Calculated properties

transition-state theory on rev-vdW-DF2//r2SCAN+rVV10 predicts that HfCl4 adsorbed on a full inhibitor layer of butyltrihydroxysilane (bound by Si(nBu)(OH)3 + OH* → SiC4H11O3* + H2O; 4.2 per nm²) on OH-terminated amorphous HfO₂ (6.7 OH nm⁻²) (1.19 nm² cell, gas at 10 Pa) (remark: not checked against measurements; one patch of a glass that a learned potential made; the reference layer relaxed to a lower form; with estimated vibrations) has a log10(θ) at adsorption-desorption equilibrium for the intact molecule, 250 °C, reactions ignored of -9.1.